Calculated properties

Task: estimate the r2SCAN with HSE06's shift result for Te35Ge33Se32 glass (remark: a learned potential made the glass; this method failed a lab check: Tauc gap, between like materials).
Answer: calculated Tauc gap energy E_T 0.793 eV

Q: What does r2SCAN with HSE06's shift give for amorphous Hf39Y33Al28 oxide (remark: a learned potential made the glass)?
A: The calculated Tauc gap energy E_T is 5.70 eV and the n(633 nm) is 1.954.

Task: estimate the r2SCAN with HSE06's shift result for ZrO2/GeO2-doped SnO2 glass (14 mol% ZrO2 and 6 mol% GeO2) (remark: a learned potential made the glass).
Answer: calculated Tauc gap energy E_T 2.62 eV and n(633 nm) 2.092

Q: What does r2SCAN with HSE06's shift give for amorphous Ge29S64Te7 (remark: a learned potential made the glass; this method failed a lab check: Tauc gap, between like materials)?
A: The calculated Tauc gap energy E_T is 2.29 eV.

Task: estimate the r2SCAN with HSE06's shift result for amorphous Ga28Te66Se6 (remark: a learned potential made the glass; this method failed a lab check: Tauc gap, between like materials).
Answer: calculated Tauc gap energy E_T 0.635 eV

Q: What does r2SCAN with HSE06's shift give for S37Se24As22Ge17 glass (remark: a learned potential made the glass; this method failed a lab check: Tauc gap, between like materials)?
A: The calculated Tauc gap energy E_T is 1.95 eV.

Q: What does r2SCAN with HSE06's shift give for amorphous Hf50La24Sr20Nb6 oxide (remark: a learned potential made the glass)?
A: The calculated Tauc gap energy E_T is 4.87 eV and the n(633 nm) is 2.002.

Task: estimate the r2SCAN with HSE06's shift result for amorphous Hf48Zr29Si16Al7 oxide (remark: a learned potential made the glass).
Answer: calculated Tauc gap energy E_T 5.41 eV and n(633 nm) 1.992

Q: What does r2SCAN with HSE06's shift give for TiO2-Nb2O5-Ta2O5 glass (molar ratio 63:21.9:15.1) (remark: a learned potential made the glass)?
A: The calculated Tauc gap energy E_T is 4.14 eV and the n(633 nm) is 2.259.

Q: What does r2SCAN with HSE06's shift give for Ta2O5-BaO-TiO2-ZrO2 glass (molar ratio 35.1:25.7:23:16.2) (remark: a learned potential made the glass)?
A: The calculated Tauc gap energy E_T is 4.68 eV and the n(633 nm) is 2.065.

Q: What does r2SCAN with HSE06's shift give for ZrO2-Al2O3-SiO2-Ta2O5 glass (molar ratio 62.6:15.3:14.7:7.4) (remark: a learned potential made the glass)?
A: The calculated Tauc gap energy E_T is 5.19 eV and the n(633 nm) is 1.990.

Q: What does r2SCAN with HSE06's shift give for La2O3-SiO2-Al2O3 glass (molar ratio 42.9:49.6:7.5) (remark: a learned potential made the glass)?
A: The calculated Tauc gap energy E_T is 5.89 eV and the n(633 nm) is 1.861.

Task: estimate the r2SCAN with HSE06's shift result for amorphous Sb21Ga14Te65 (remark: a learned potential made the glass; this method failed a lab check: Tauc gap, between like materials).
Answer: calculated Tauc gap energy E_T 0.866 eV

Task: estimate the r2SCAN with HSE06's shift result for HfO2-Y2O3-Ta2O5 glass (molar ratio 71.8:21.8:6.4) (remark: a learned potential made the glass).
Answer: calculated Tauc gap energy E_T 5.12 eV and n(633 nm) 2.072

Task: estimate the r2SCAN with HSE06's shift result for amorphous Ge37Si24Se39 (remark: a learned potential made the glass; this method failed a lab check: Tauc gap, between like materials).
Answer: calculated Tauc gap energy E_T 0.839 eV

Task: estimate the r2SCAN with HSE06's shift result for GeO2-ZnO glass (molar ratio 70:30) (remark: a learned potential made the glass).
Answer: calculated Tauc gap energy E_T 3.75 eV and n(633 nm) 1.783